Calculations on BeBr2 (beryllium dibromide) (space group Ibam) with r2SCAN+D3(BJ) yield a mean electronic dielectric constant ε∞ of 2.968 and a long-wavelength refractive index n∞ averaged over polarisation directions of 1.723.

Calculations on CdNa6Br8 (space group Fm-3m) with r2SCAN+D3(BJ) yield a mean electronic dielectric constant ε∞ of 2.840.